Computed values

Crystal & Symmetry & Method & Calculated band gap E$_{g}$ [eV] \\
\hline
Mn$_{5}$ZrSi$_{8}$O$_{24}$ & P2, monoclinic & r2SCAN+U+rVV10 & 0.55 \\
BaZnOTe & P21/m & HSEsol & 2.97 \\
Y$_{2}$Mn$_{3}$Co$_{14}$ & R$\bar{3}$m, rhombohedral & r2SCAN & 0.00 \\
ThNiP & P6$_{3}$/mmc, hexagonal & r2SCAN & 0.00 \\
K$_{4}$PtO$_{2}$ & R$\bar{3}$m, rhombohedral & HSE06 & 2.27 \\
YPtSi & Pnma, orthorhombic & r2SCAN & 0.00 \\
ilmenite-type ZnGeO3 & R-3 & HSE06 & 4.43 \\
Ti$_{4}$ReAl$_{3}$ & I4/mmm, tetragonal & r2SCAN & 0.00 \\
HfZrI$_{6}$ & P31m, trigonal & HSE06 & 0.67 \\
Bi$_{2}$O$_{2}$(SeO$_{3}$) & Cc, monoclinic & r2SCAN & 3.38 \\
CsLiCdTe$_{2}$ & I$\bar{4}$m2, tetragonal & HSE06 & 2.36 \\
Sc$_{2}$PtC & P6$_{3}$/mmc, hexagonal & HSE06 & 0.35 \\